DFT results

## MnP-type ZrTe (Pnma), (010) surface, 5.7 Å film
PET-OMat-S (machine-learned potential) results
γ_surf: 0.8 J/m²

## hcp Hf (P63/mmc), (10-10) surface, 10.9 Å film
GGA-PBE results
remark: doubtful: it includes the strain energy of another functional's geometry
γ_surf: 1.9 J/m²

## trigonal InAlPAs (P3m1, No. 156), (112̄0) facet, 4.1 Å thick film
PBE+D3(BJ) results
remark: doubtful: it includes the strain energy of another functional's geometry
γ_surf: 0.7 J/m²

## tetragonal BaMgSi (P4/nmm, No. 129), (1 0 0) facet, 4.6 Å thick film
WC results
remark: doubtful: it includes the strain energy of another functional's geometry
γ_surf: 0.6 J/m²

## monoclinic Li₉Al₄ (C2/m, No. 12), (0 0 1) facet, 10.3 Å thick film
GGA-PBEsol results
γ_surf: 0.8 J/m²

## rhombohedral GaAlN₂ (R3m, No. 160), (112̄0) facet, 7.8 Å thick film
GGA-PBE results
remark: doubtful: it includes the strain energy of another functional's geometry
γ_surf: 2.0 J/m²

## trigonal MgGeN₂ (magnesium germanium nitride) (P3m1, No. 156), (112̄0) facet, 4.9 Å thick film
GGA-PBE results
γ_surf: 1.2 J/m²

## alpha-MoB2 (P6/mmm), (11-20) surface, 7.6 Å film
PET-MAD-S 1.6 (machine-learned potential) results
γ_surf: 2.0 J/m²

## hexagonal NbSiC₂ (P6₃mc, No. 186), (112̄0) facet, 6.4 Å thick film
GGA-PBEsol results
γ_surf: 1.7 J/m²

## tetragonal BaCdPF (P4/nmm, No. 129), (1 0 0) facet, 13.1 Å thick film
r2SCAN meta-GGA results
γ_surf: 0.7 J/m²

## monoclinic MgZn₄O₅ (C2/m, No. 12), (1 0 0) facet, 13.0 Å thick film
DFT-LDA results
remark: doubtful: it includes the strain energy of another functional's geometry
γ_surf: 2.7 J/m²

## orthorhombic Ba₂CuO₃ (Immm, No. 71), (0 0 1) facet, 19.5 Å thick film
PET-OMat-S (machine-learned potential) results
γ_surf: 0.4 J/m²

## AlN (F-43m), (110) surface, 9.3 Å film
SevenNet-l3i5 (machine-learned potential) results
γ_surf: 2.2 J/m²

## rutile (titania), (1 1 0) facet, 13.0 Å thick film
r2SCAN meta-GGA results
γ_surf: 0.6 J/m²
measured: TiO2 (rutile, P42/mnm): mean surface energy 2.2 J/m² (anhydrous surface)

## rhombohedral KBiO₃ (potassium bismuthate) (R3̄c, No. 167), (112̄0) facet, 6.0 Å thick film
SCAN results
remark: doubtful: it includes the strain energy of another functional's geometry
γ_surf: 0.7 J/m²

## HfTaC2 (R-3m), (11-20) surface, 9.6 Å film
SevenNet-0 (machine-learned potential) results
γ_surf: 2.9 J/m²